1. an In dangling bond (backed by two As and one O) near the interface of Al2O3 on In-terminated InAs(001), 0.7 Å into the InAs from interface 2, the lower cation-terminated (001) face of InAs against Al2O3, total charge 0, reaction: In• + H2O → In-OH + H: HSE06 (remark: one path at one site in one model; the released atom ends up bonded, not free; an end point may not be fully relaxed; the products have a lower arrangement; not checked against measurements) energy of the reaction-path end point relative to the neutral dangling bond and H2O at infinite separation 1.94 eV
2. a Ge dangling bond (backed by three Ge) near the interface of GeO2 on Ge(001), 0.9 Å into the Ge from interface 1, total charge 0, reaction: Ge• + H2O → Ge-OH + H: HISS (remark: one path at one site in one model; the bonds that change differ from those named; the released atom ends up bonded, not free; an end point may not be fully relaxed; may include a change elsewhere in the stack; the path dips below its end; not checked against measurements) energy of the reaction-path end point relative to the neutral dangling bond and H2O at infinite separation 1.30 eV